DFT results

crystal, system, method, remark, result
4H-SiC (P63mc) with In on 0.781% of the C sites (3.8×10²⁰ cm⁻³), "periodic array of neutral dopants, site beside 4 Si (hexagonal), at the undoped r2SCAN lattice, a competing form, moved to the site beside 4 Si (quasi-cubic), site symmetry 3m", r²SCAN, not checked against measurements, energy with respect to the energetically favoured geometry of site symmetry 3m 0.08 eV; average distance from In to its nearest neighbors 2.282 Å; smallest first-neighbour distance around indium 2.255 Å; largest distance from In to a nearest neighbor 2.291 Å; displacement of the In atom from its ideal lattice site 0.06 Å; M_tot per dopant 0.99 μB
"Te-substituted diamond (Fd-3m, Te/(Te+C) = 3.12%, Te content 5.5×10²¹ cm⁻³)", "periodic array of neutral dopants, at the undoped r2SCAN lattice, second-lowest competing form, site symmetry -43m", r²SCAN, not checked against measurements, energy with respect to the energetically favoured geometry of site symmetry 3m 0.18 eV; average distance from Te to its nearest neighbors 1.920 Å; displacement of the Te atom from its ideal lattice site 0.00 Å; M_tot per dopant 0.90 μB